DFT results

Mg2Ni3As (space group R-3m) was studied in r2SCAN meta-GGA, where its volume per atom equals 13.4 A^3/atom.
Within HSE06 hybrid DFT, EuMg2Ag (space group Cmcm) is found to have a volume per atom of 26.7 A^3/atom.
Within AM05, Sr3CaS3O (space group Amm2) is found to have a volume per atom of 24.4 A^3/atom.
NbZn2Ag (space group P4/mmm) was studied in HSE06 hybrid DFT, where its volume per atom equals 16.0 A^3/atom.
SrCa5Se6 (space group C2/m) was studied in DFT (PBEsol), where its volume per atom equals 26.0 A^3/atom.
VMnIn (space group I4mm) was studied in r2SCAN meta-GGA, where its volume per atom equals 14.6 A^3/atom.
Within MACE-MPA-0 (machine-learned potential), MgHfZnGa (space group Pmmm) is found to have a volume per atom of 17.7 A^3/atom.
Within r2SCAN meta-GGA, In3GaAl2As6 (space group P3m1) is found to have a volume per atom of 25.6 A^3/atom.
Within SG4, In3GaAs3Bi (space group R3m) is found to have a volume per atom of 28.9 A^3/atom.
Sr2PdPtGe6 (space group Amm2) was studied in HSE06 hybrid DFT, where its volume per atom equals 20.6 A^3/atom.
Within r2SCAN meta-GGA, Si7C (space group P-4m2) (biaxial ε_∥ = +1%, (001) plane) is found to have a volume per atom of 17.6 A^3/atom.
CuCN (space group R3m) was studied in r2SCAN+D3(BJ) (remark: doubtful: it relaxed to a cell whose proportions differ from the given one's by over 8%), where its volume per atom equals 15.0 A^3/atom.